Simulation summary

Crystal, Case, Theory, Remark, Result
"Ru(0001) slab, initially bare, with O surface coverage of 1.3 atoms per square nanometre", "reaction H2O(g) → O(surface) + H2(g), A = 0.76 nm² per surface cell", RPBE//r2SCAN+rVV10, r2SCAN+rVV10 missed its lab check, average ΔE of reaction over the coverage range from zero to the present coverage -0.23 eV
"rearranged form of amorphous Si3N4 with NH2 and NH, after replacing 1.7 NH2 per nm² by Cl", "reaction NH2(surface) + HCl(g) → Cl(surface) + NH3(g), 1.16 nm² cell", HSE06//r2SCAN+rVV10, not checked against measurements; its edge-sharing tetrahedra may be unusually reactive; one patch of a glass that a learned potential made, average ΔE of reaction over the coverage range from zero to the present coverage -0.48 eV; mean reaction energy between 0.9 nm⁻² and this coverage -0.39 eV
"bare buckled-dimer Si(100), p(2×2) cell, following HF adsorption to 6.8 × 10¹⁴ molecules cm⁻²", "reaction HF(g) → HF(surface, split or whole), A = 1.18 nm² per surface cell", RPA@PBEsol//r2SCAN+rVV10, "r2SCAN+rVV10 missed its lab check on metals; a rebuilt layer, which a real surface needn't reach", average ΔE of reaction over the coverage range from zero to the present coverage -2.23 eV
"Mo(100) slab, initially bare, with N surface coverage of 5.1 atoms per square nanometre", "reaction N(g) → N(surface), A = 0.79 nm² per surface cell", r2SCAN+rVV10, this method missed its lab check; r2SCAN+rVV10's magnetism here may be an artefact, average ΔE of reaction over the coverage range from zero to the present coverage -7.52 eV
initially bare surface of amorphous HfO2 with sulfur replacing 5.0 oxygen atoms per square nanometer, "reaction O(surface) + 1/2 S2(g) → S(surface) + 1/2 O2(g), A = 1.20 nm² per surface cell", RPBE//r2SCAN+rVV10, "not checked against measurements; a rebuilt layer, which a real surface needn't reach; one patch of a glass that a learned potential made", average ΔE of reaction over the coverage range from zero to the present coverage 1.82 eV
"initially bare Ge(100), with buckled dimers (p(2×2)), after adsorbing 12.5 N per nm²", "reaction NH3(g) → N(surface) + 3/2 H2(g), 1.28 nm² cell", rev-vdW-DF2//r2SCAN+rVV10, "r2SCAN+rVV10 missed its lab check on metals; a rebuilt layer, which a real surface needn't reach", average ΔE of reaction over the coverage range from zero to the present coverage 0.96 eV
initially clean monoclinic ZrO2(-111) with 3.0 HCl per nm² adsorbed, "reaction HCl(g) → HCl(surface, split or whole), A = 1.33 nm² per surface cell", rev-vdW-DF2//r2SCAN+rVV10, not checked against measurements, average ΔE of reaction over the coverage range from zero to the present coverage -1.69 eV; mean reaction energy between 1.5 nm⁻² and this coverage -1.52 eV
"initially bare Al(110), after adsorbing 17.8 N per nm²", "reaction NH3(g) → N(surface) + 3/2 H2(g), 0.90 nm² cell", r2SCAN+rVV10, "this method missed its lab check; a rebuilt layer, which a real surface needn't reach", average ΔE of reaction over the coverage range from zero to the present coverage -1.43 eV
"Si0.5Ge0.5(100)(2×1) with one Cl per dimer atom, after Cl-to-F exchange of 4.9 Cl/nm²", "reaction Cl(surface) + 1/2 F2(g) → F(surface) + 1/2 Cl2(g), A = 1.23 nm² per surface cell", RPBE//r2SCAN+rVV10, "r2SCAN+rVV10 missed its lab check on metals; a rebuilt layer, which a real surface needn't reach; one random arrangement of the alloy", average ΔE of reaction over the coverage range from zero to the present coverage -2.02 eV
siloxane-bridged α-quartz SiO2(0001) with 1.4 HF/nm² adsorbed on the bare surface, "reaction HF(g) → HF(surface, split or whole), A = 1.44 nm² per surface cell", RPBE//r2SCAN+rVV10, "not checked against measurements; a rebuilt layer, which a real surface needn't reach", average ΔE of reaction over the coverage range from zero to the present coverage -1.17 eV; mean reaction energy between 0.7 nm⁻² and this coverage -1.15 eV
"initially bare rutile TiO2(110), after replacing 3.5 O per nm² by 2 Cl each", "reaction O(surface) + 2 HCl(g) → 2 Cl(surface) + H2O(g), 1.15 nm² cell", r2SCAN+rVV10, not checked against measurements; sensitive to the slab's thickness, average ΔE of reaction over the coverage range from zero to the present coverage -0.97 eV; mean reaction energy between 2.6 nm⁻² and this coverage -0.55 eV
"NiAl(110) slab, initially bare, with O surface coverage of 8.7 atoms per square nanometre", "reaction 1/2 O2(g) → O(surface), A = 0.92 nm² per surface cell", rev-vdW-DF2//r2SCAN+rVV10, "r2SCAN+rVV10 missed its lab check; a rebuilt layer, which a real surface needn't reach; r2SCAN+rVV10's magnetism here may be an artefact", average ΔE of reaction over the coverage range from zero to the present coverage -3.72 eV; mean reaction energy between 4.3 nm⁻² and this coverage -3.92 eV
"originally adsorbate-free bixbyite In2O3(111) following oxygen-to-chlorine exchange (3.4 O removed per nm², 2 Cl added per O removed)", "reaction O(surface) + 2 HCl(g) → 2 Cl(surface) + H2O(g), A = 1.78 nm² per surface cell", RPBE//r2SCAN+rVV10, "not checked against measurements; a rebuilt layer, which a real surface needn't reach", average ΔE of reaction over the coverage range from zero to the present coverage -1.36 eV; mean reaction energy between 1.7 nm⁻² and this coverage -0.62 eV
"initially bare AlN(10-10), after adsorbing 13.0 F per nm²", "reaction F(g) → F(surface), 0.93 nm² cell", rev-vdW-DF2//r2SCAN+rVV10, "not checked against measurements; a rebuilt layer, which a real surface needn't reach; not fully relaxed", average ΔE of reaction over the coverage range from zero to the present coverage -5.05 eV
"initially bare Cu(110), after adsorbing 11.2 S per nm²", "reaction H2S(g) → S(surface) + H2(g), 0.72 nm² cell", rev-vdW-DF2//r2SCAN+rVV10, "r2SCAN+rVV10 missed its lab check; a rebuilt layer, which a real surface needn't reach", average ΔE of reaction over the coverage range from zero to the present coverage -0.99 eV
"Ir(111), with a quarter layer of O in fcc hollows (2×2), after adsorbing 15.7 Cl per nm²", "reaction 1/2 Cl2(g) → Cl(surface), 1.02 nm² cell", r2SCAN+rVV10, "this method missed its lab check; a rebuilt layer, which a real surface needn't reach", average ΔE of reaction over the coverage range from zero to the present coverage -0.96 eV; mean reaction energy between 11.8 nm⁻² and this coverage -0.44 eV
initially bare wurtzite ZnO (10-10) (4.5 nm⁻² O → S), "reaction O(surface) + 1/2 S2(g) → S(surface) + 1/2 O2(g), A = 1.34 nm² per surface cell", RPBE//r2SCAN+rVV10, not checked against measurements, average ΔE of reaction over the coverage range from zero to the present coverage 0.66 eV
initially clean rutile SnO2(110) with 2.3 O atoms per nm² each replaced by 2 Cl atoms, "reaction O(surface) + Cl2(g) → 2 Cl(surface) + 1/2 O2(g), A = 1.29 nm² per surface cell", RPBE//r2SCAN+rVV10, not checked against measurements; sensitive to the slab's thickness, average ΔE of reaction over the coverage range from zero to the present coverage -0.76 eV
"GaAs(110) slab, initially bare, with Cl surface coverage of 13.3 atoms per square nanometre", "reaction Cl(g) → Cl(surface), A = 1.35 nm² per surface cell", r2SCAN+rVV10, "this method missed its lab check on metals; a rebuilt layer, which a real surface needn't reach", average ΔE of reaction over the coverage range from zero to the present coverage -2.91 eV
"initially bare Ag(100), after adsorbing 3.0 Cl per nm²", "reaction HCl(g) → Cl(surface) + 1/2 H2(g), 1.33 nm² cell", rev-vdW-DF2//r2SCAN+rVV10, r2SCAN+rVV10 missed its lab check, average ΔE of reaction over the coverage range from zero to the present coverage -0.94 eV
"InP(110) slab, initially bare, with F surface coverage of 8.2 atoms per square nanometre", "reaction F(g) → F(surface), A = 1.47 nm² per surface cell", rev-vdW-DF2//r2SCAN+rVV10, "r2SCAN+rVV10 missed its lab check on metals; a rebuilt layer, which a real surface needn't reach", average ΔE of reaction over the coverage range from zero to the present coverage -4.49 eV
"initially bare CoSi2(111), ending in a Si-Co-Si trilayer, after adsorbing 0.9 H per nm²", "reaction 1/2 H2(g) → H(surface), A = 1.10 nm² per surface cell", rev-vdW-DF2//r2SCAN+rVV10, not checked against measurements, average ΔE of reaction over the coverage range from zero to the present coverage -0.48 eV